First-principles data

Zr3C2 in #71 by PBEsol → Debye temperature from elastic constants 553.5 K
CuFe4Ni3 in #65 by EAM (force field) → Debye temperature from elastic constants 359.4 K
GaMo2W in #131 by HSE06 → Debye temperature from elastic constants 452.6 K
Hf2FeCu in Fm-3m by PBEsol → Debye temperature from elastic constants 269.9 K
perovskite ScGdO3 by PBEsol → Debye temperature from elastic constants 510.2 K
ZnCu2Sr2 in #12 by r2SCAN → Debye temperature from elastic constants 209.4 K
Ga2In3AsSb4 in #8 by MACE-MPA-0+D3(BJ) (machine-learned potential) → Debye temperature from elastic constants 203.2 K
NbCrSrBaO6 in #216 by HSE06 (remark: not the ground state) → Debye temperature from elastic constants 608.0 K
Rh2As2TeSe in P21 by HSE06 → Debye temperature from elastic constants 412.3 K
PdFe5Pt in Cm by EAM (force field) → Debye temperature from elastic constants 380.4 K
Ta2C in #62 by HSE06 → Debye temperature from elastic constants 465.0 K
Cs2GeBr4ClI in #107 by PET-OMat-S (machine-learned potential) → Debye temperature from elastic constants 94.19 K
AlCu3Ni in #160 by PBEsol → Debye temperature from elastic constants 410.2 K
Cu2SrBa3As2O2 in #6 by HSE06 → Debye temperature from elastic constants 266.1 K
CuCoS2 in P21/m by PBEsol → Debye temperature from elastic constants 349.8 K
Pt2W2NbSi6 in #8 by PET-OMAD-S (machine-learned potential) → Debye temperature from elastic constants 364.4 K
Cs2TeCl4Br2 in #139 by PBEsol → Debye temperature from elastic constants 130.0 K
In2TlN3O6 in #5 by MACE-MPA-0 (machine-learned potential) (remark: doubtful: it relaxed to a cell whose proportions differ from the given one's by over 8%) → Debye temperature from elastic constants 122.9 K
Cd5HgSe6 in P31m by PBEsol → Debye temperature from elastic constants 171.4 K
Rb2PdCl3I in Amm2 by PBEsol → Debye temperature from elastic constants 141.2 K
Sn2GaY2 in #12 by PBEsol → Debye temperature from elastic constants 259.5 K
AuPt in #59 by HSE06 → Debye temperature from elastic constants 188.2 K
In3Ga2As4Sb in Cm by PBEsol → Debye temperature from elastic constants 255.7 K
RuFe5Ti3Ge3 in #44 by BEEF-vdW → Debye temperature from elastic constants 553.8 K
Sn6Si5C in #8 by PET-OMat-S (machine-learned potential) → Debye temperature from elastic constants 303.5 K
CuNiAl12 in R-3 by EAM (force field) → Debye temperature from elastic constants 433.6 K
Zn3CdSe2Te2 in #160 by PBEsol → Debye temperature from elastic constants 221.2 K
In3Ag2CuMg6Ba3 in #42 by PET-OMAD-S (machine-learned potential) → Debye temperature from elastic constants 154.4 K
Hf3CoGa3 in C2/m by PBEsol → Debye temperature from elastic constants 307.1 K
Sr2CaRuO6 in Fm-3m by PBEsol (remark: not the ground state) → Debye temperature from elastic constants 378.6 K
TiSb4 in #65 by SevenNet-0 (machine-learned potential) → Debye temperature from elastic constants 148.1 K
Bi2AcLi2Rb in #164 by PBEsol → Debye temperature from elastic constants 172.4 K